First-principles data

| Compound | Space group | System | Functional | Remark | Computed band gap E_g [eV] |
|---|---|---|---|---|---|
| monoclinic NiB2O4 | C2/c, no. 15 | magnetic moments in a 90° spiral | GGA-PBEsol | doubtful | 1.1 |